Cs2Rb3Na2Ag8V5O20 (I-42m) | r2SCAN+rVV10 | formation enthalpy -1.80 eV per atom